Task: estimate the r2SCAN result for SrCu₉Si₄ in I4/mcm, no. 140.
Answer: magnetic moment per atom 0.0 μB per atom

Q: What does r2SCAN give for Sc₃CoSb₂ (101) in Pnma, no. 62?
A: The work function Φ is 3.2 eV.

Q: What does r²SCAN+rVV10 give for KTa₅Ru₄Se₂ in P4/mmm, no. 123?
A: The density is 12.15 g/cm3, the energy above the convex hull of competing phases is 182 meV atom⁻¹, the cohesive energy per atom is 6.72 eV per atom and the density of states at the Fermi level is 0.48 per eV per atom.

Task: estimate the r²SCAN+rVV10 result for the (113) surface of Zn12Sn5Si7N24 in P1 (remark: may be polar).
Answer: E_surf 2.1 J m-2